Simulation summary

We ran r²SCAN+U on CK2Mn3O11V2 (space group P6_3/m, no. 176) and found that its field gradient Vzz (K) is -1.86 ×10²¹ V/m², its field gradient's asymmetry (K) is 0.00, its quadrupole coupling size (K) is 2.72 MHz, its highest NQR line (K) is 1.36 MHz, its field gradient Vzz (V) is -0.74 ×10²¹ V/m² and its field gradient's asymmetry (V) is 0.00.

When BeMgTe2 (space group I-42d, no. 122) is calculated with r²SCAN+rVV10, the field gradient Vzz (Mg) is 0.62 ×10²¹ V/m², the field gradient's asymmetry (Mg) is 0.00, the quadrupole coupling size (Mg) is 2.98 MHz, the highest NQR line (Mg) is 0.893 MHz, the field gradient Vzz (Be) is -0.02 ×10²¹ V/m² and the field gradient's asymmetry (Be) is 0.00.